- Al replacing Ga, plus added H, near the interface of an amorphous Al2O3 layer on amorphous InGaZnO4, at a depth of 0.4 Å in amorphous InGaZnO4 from interface 1: HISS (remark: one site in one model; not checked against measurements) binding energy of H relative to a free H atom (positive if bound), Fermi level at the VBM of amorphous InGaZnO4 6.54 eV, energy gain on capture of a free H atom (positive if bound), Fermi level at the centre of the a-InGaZnO4 gap 4.76 eV, energy gain on capture of a free H atom (positive if bound), Fermi level at the a-InGaZnO4 conduction band minimum 2.98 eV
- Ge replacing Ga, plus added H, near the interface of an amorphous Al2O3 layer on amorphous InGa3Zn2O8, at a depth of 2.1 Å in amorphous InGa3Zn2O8 from interface 1: r2SCAN (remark: one site in one model; includes a wider rearrangement of the stack; not checked against measurements) dissociation energy for release of a free H atom, defect charge q = +1 in both initial and final states 1.88 eV, binding energy of H relative to a free H atom (positive if bound), Fermi level at the VBM of amorphous InGa3Zn2O8 4.48 eV, energy gain on capture of a free H atom (positive if bound), Fermi level at the centre of the a-InGa3Zn2O8 gap 3.63 eV, energy gain on capture of a free H atom (positive if bound), Fermi level at the a-InGa3Zn2O8 conduction band minimum 2.77 eV